| Formula | Symmetry | System | Theory | Remark | Result |
|---|---|---|---|---|---|
| BaMg2Pb2 | P4/nmm, no. 129 | +1.5% isotropic strain within the (001) plane | GGA-PBE | - | electronic DOS in a window of about ±0.2 eV centered on the Fermi energy 0.291 states/eV per atom |
| weberite-type Na2NiGaF7 | - | - | PBE+U | - | volume per atom 12.8 Å^3/atom |
| Y2Zr2O7 | Fd-3m | -2.4% biaxial strain in the (001) plane | GGA-PBEsol | - | volume per atom 12.5 Å^3/atom |
| Cs2NiF6 (cesium hexafluoronickelate(IV)) | Fm-3m, no. 225 | - | GGA-PBE | - | formation enthalpy -2.23 eV per atom |
| Al3AsSb2 | I-4m2, no. 119 | - | WC | - | formation enthalpy -0.22 eV per atom |
| Zn2Hg2Se3Te | Pm, no. 6 | uniaxially strained by +1.2% along [100] | r²SCAN | - | total energy per atom referenced to zero strain 0.954 meV/atom; uniaxial tensile stress (negative in compression) 0.942 GPa |
| BiSbS3 | R3m, no. 160 | - | MACE-MPA-0+D3(BJ) (machine-learned potential) | without LO-TO splitting | highest-frequency Γ mode without LO–TO splitting 277 cm^-1 |
| GaSbSeTe2 | R3m, no. 160 | - | HSE06 | - | theoretical bandgap 0.00 eV |